Zn2SSe [P1], neutral Zn-on-Se antisite (site 2 of 3), 36-atom cell by r2SCAN meta-GGA (remark: doubtful) -> net spin magnetisation per cell 2 μ_B
Ti6GeSi2 (10-10) [P-62m], 17.8 Å thick layer by rVV10 -> WF 4.19 eV
V7Ni [I4/mmm], cobalt substituting for nickel, 1 out of 4 by DFT (PBEsol) -> N(E) within ~0.4 eV of E_F 1.098 states/eV per atom
LaLuO3 (lanthanum lutetium oxide) [P63/mmc] by HSE06 hybrid DFT -> atomic volume 16.2 A^3/atom
CsGeBiBr6 [P312], antimony substituting for bismuth, 25% Sb substitution by DD-RSH-CAM -> calculated widest band gap in the vicinity of the Fermi level 4.691 eV, calculated energy of the lowest unoccupied state relative to the highest occupied state 4.691 eV
GaAl3As2SbP [Pm] by DFT (PBEsol) (remark: doubtful) -> static relative permittivity 13.1
IrPTe [P213], (001) surface, 12.0 Å film by SG4 -> conduction band minimum below the vacuum level 4.48 eV
CdHg4S5 (010) [Cm], 6.2 Å thick layer by HSEsol -> E_vac − E_VBM 6.16 eV
TiWCo5RuAl4 [Pmmm] by PBEsol+DMFT -> largest local d moment surviving at long times in the paramagnet 0.362 μ_B, max. instantaneous d moment 1.586 μ_B, ratio of the quasiparticle effective mass to the band mass 1.546
CaTi2WO8 (100) [C2/m], 10.5 Å thick layer by HSE06 hybrid DFT -> calculated minimum direct band gap 3.370 eV
PtNiAl2 [Fm-3m] by EAM (force field) -> softest optical mode frequency at q = 0 (negative if unstable) 128.0 cm-1
MgAgGaSe3 [Cm] by HSE06 hybrid DFT -> calculated widest band gap in the vicinity of the Fermi level 1.283 eV, calculated energy of the lowest unoccupied state relative to the highest occupied state 1.283 eV